Calculated properties

crystal; system; method; remark; nuclear quadrupole interaction constant C_Q(¹¹⁵In) [MHz]; asymmetry parameter η of the electric field gradient tensor
amorphous InGaZnO4 quenched at 270 K/ps; "In atom (neighbours O at 2.00, 2.10, 2.12, 2.18 and 2.22 Å; nearest metal Ga at 3.06 Å; 2.76 Å from the defect) at interstitial H (charge +1; as a hydroxyl; nearest metals Zn at 2.5 Å, In at 2.8 Å, In at 2.8 Å, Ga at 3.0 Å and In at 3.1 Å)"; HSE06 on r2SCAN geometries; "such values missed their lab check, which had only other elements; a learned potential made the glass"; -207; 0.81